When CrZr2HfC4 [P-1, triclinic] (P-1 ordering) is calculated with r2SCAN, the DOS within ~0.4 eV of E_F is 0.277 states/eV per atom, the spin polarization P close to the Fermi level is 55.54 %, the largest single-site spin moment (m_max) is 2.183 μ_B and the ΔE vs. C2/m order is 9.269 meV atom⁻¹.
We ran HSE06 on Nb5Ge3 [I4/mcm] (at 5 GPa) and found that its DOS within ~0.4 eV of E_F is 0.337 states/eV per atom.
When InCd2Ag3Ba3Ge6 [F222, orthorhombic] is calculated with optB88-vdW, the DOS within ~0.4 eV of E_F is 0.278 states/eV per atom.
We ran optPBE-vdW on Sn2Cd2MgSe5 [R-3m, rhombohedral] (ordered, space group R-3m, 20% unlike pairs) and found that its DOS within ~0.4 eV of E_F is 0.077 states/eV per atom.
We ran BEEF-vdW on AlOsO4 [P2_1/c, monoclinic] and found that its DOS within ~0.4 eV of E_F is 0.499 states/eV per atom, its spin polarization P close to the Fermi level is -25.92 % and its largest single-site spin moment (m_max) is 0.584 μ_B.
We ran HSE12s on Mo6Ta5Nb [Immm, orthorhombic] (external pressure of 6 GPa) and found that its DOS within ~0.4 eV of E_F is 0.637 states/eV per atom.
We ran PBEsol on Pt3Pd5V4 [C2, monoclinic] and found that its DOS within ~0.4 eV of E_F is 0.784 states/eV per atom.
When AlFe5Ti6 [Immm, orthorhombic] is calculated with optB86b-vdW, the DOS within ~0.4 eV of E_F is 0.864 states/eV per atom.
When Zn13Rh [C2/m, monoclinic] is calculated with HSEsol, the DOS within ~0.4 eV of E_F is 0.160 states/eV per atom.
We ran HSE12s on Al9NiRu2Ta4 [P4mm, tetragonal] and found that its DOS within ~0.4 eV of E_F is 0.460 states/eV per atom.
When AlTaK2O6 [P4/mmm, tetragonal] (ordered, space group P4/mmm, 67% unlike pairs) is calculated with PBEsol+SOC, the DOS within ~0.4 eV of E_F is 0.658 states/eV per atom and the ΔE vs. Fm-3m order is 17.71 meV atom⁻¹.
We ran PBEsol on Y2Pt [Pnma] (-1% biaxial strain in the (100) plane) and found that its DOS within ~0.4 eV of E_F is 0.927 states/eV per atom, its ΔE vs. the undeformed cell is 2.010 meV atom⁻¹ and its average in-plane stress (tensile positive) is -1.193 GPa.
We ran PBEsol on Sr3Ag2Zn2Sb4 [P-3m1] and found that its DOS within ~0.4 eV of E_F is 0.113 states/eV per atom.
We ran HSE06 on Ru4CoIr7 [C2] (-3.6% uniaxial strain along [010], other dimensions held) and found that its DOS within ~0.4 eV of E_F is 0.671 states/eV per atom, its ΔE vs. the undeformed cell is 45.85 meV atom⁻¹ and its tension-positive uniaxial stress is -32.12 GPa.
When In4Cu3Ni5 [P3m1, trigonal] (external pressure of 4 GPa) is calculated with PBEsol, the DOS within ~0.4 eV of E_F is 0.536 states/eV per atom.
We ran HSE06 on ordered Mg2Sc3Hf0.5Zr0.5 [I4/mmm, tetragonal] (biaxial ε_∥ = +1%, (001) plane) and found that its DOS within ~0.4 eV of E_F is 0.724 states/eV per atom, its ΔE vs. the undeformed cell is 0.681 meV atom⁻¹ and its average in-plane stress (tensile positive) is 0.591 GPa.
We ran r2SCAN on CuAg2NTe4 [I-42m, tetragonal] and found that its DOS within ~0.4 eV of E_F is 0.621 states/eV per atom and its ΔE vs. I-4 order is 62.08 meV atom⁻¹.
We ran AM05 on dicobalt phosphide (Co2P) [Fm-3m, cubic] and found that its DOS within ~0.4 eV of E_F is 0.744 states/eV per atom.
When Sn3Zn3Se5Te [C2/m, monoclinic] is calculated with r2SCAN, the DOS within ~0.4 eV of E_F is 0.227 states/eV per atom.
We ran PBEsol on AlFe2Ge [Fmm2, orthorhombic] (ferromagnetic (001) sheets with alternating magnetization) and found that its DOS within ~0.4 eV of E_F is 0.898 states/eV per atom, its largest single-site spin moment (m_max) is 0.083 μ_B and its energy relative to the ferromagnetically initialized state is 0.00 meV per Fe atom.
We ran vdW-DF2 on MoSi3C4 [Fmm2, orthorhombic] (Aem2 ordering) and found that its DOS within ~0.4 eV of E_F is 0.212 states/eV per atom, its spin polarization P close to the Fermi level is 45.88 % and its largest single-site spin moment (m_max) is 1.458 μ_B.
We ran PBEsol on CuCoO4 [I4_1md, tetragonal] (external pressure of 16 GPa) and found that its DOS within ~0.4 eV of E_F is 0.659 states/eV per atom, its spin polarization P close to the Fermi level is -12.93 % and its largest single-site spin moment (m_max) is 0.828 μ_B.
When ordered Sr0.5Ca0.5Co4Sn2 [I422, tetragonal] is calculated with PBEsol, the DOS within ~0.4 eV of E_F is 1.188 states/eV per atom, the spin polarization P close to the Fermi level is -47.28 % and the largest single-site spin moment (m_max) is 1.176 μ_B.
When Ni10Pd4CoFe [C2/m, monoclinic] (uniaxial strain ∥ [010]: -1%) is calculated with r2SCAN, the DOS within ~0.4 eV of E_F is 0.973 states/eV per atom, the spin polarization P close to the Fermi level is -66.77 %, the largest single-site spin moment (m_max) is 3.111 μ_B, the ΔE vs. the undeformed cell is 0.737 meV atom⁻¹ and the tension-positive uniaxial stress is -1.996 GPa.
When PtNiSi4 [P2_12_12, orthorhombic] is calculated with r2SCAN, the DOS within ~0.4 eV of E_F is 0.328 states/eV per atom, the G_Hill is 71.29 GPa, the Young's modulus E in the Hill approximation is 185.1 GPa, the VRH Poisson's ratio is 0.298, the aggregate compressional wave velocity V_P is 6.023 km/s and the transverse elastic wave velocity in the polycrystal is 3.231 km/s.
When SnTa2S6 [C2/m, monoclinic] is calculated with rVV10, the DOS within ~0.4 eV of E_F is 0.151 states/eV per atom.
When PtTaSi [Pnma, orthorhombic] (biaxial ε_∥ = +1.5%, (001) plane) is calculated with HSE12, the DOS within ~0.4 eV of E_F is 0.343 states/eV per atom, the ΔE vs. the undeformed cell is 7.298 meV atom⁻¹ and the average in-plane stress (tensile positive) is 5.368 GPa.
We ran HSE06 on V3ZrHf2N6 [P-62m, hexagonal] and found that its DOS within ~0.4 eV of E_F is 0.380 states/eV per atom.
We ran PBEsol on Al4Ti8CN3 [P-3m1, trigonal] (uniaxial strain ∥ [1-100]: -3%) and found that its DOS within ~0.4 eV of E_F is 0.430 states/eV per atom, its ΔE vs. the undeformed cell is 11.15 meV atom⁻¹ and its tension-positive uniaxial stress is -9.385 GPa.
We ran PBEsol on AlGa6AsSb6 [R3m, rhombohedral] (biaxial ε_∥ = +2%, (0001) plane) and found that its DOS within ~0.4 eV of E_F is 0.070 states/eV per atom, its ΔE vs. the undeformed cell is 7.583 meV atom⁻¹ and its average in-plane stress (tensile positive) is 2.194 GPa.
We ran revTPSS on PbCu6O8 [Fm-3m, cubic] (external pressure of 6 GPa) and found that its DOS within ~0.4 eV of E_F is 0.413 states/eV per atom.
When IrHfSi [Pnma, orthorhombic] is calculated with vdW-DF2, the DOS within ~0.4 eV of E_F is 0.557 states/eV per atom, the G_Hill is 91.22 GPa, the Young's modulus E in the Hill approximation is 234.5 GPa, the VRH Poisson's ratio is 0.285, the aggregate compressional wave velocity V_P is 4.817 km/s and the transverse elastic wave velocity in the polycrystal is 2.639 km/s.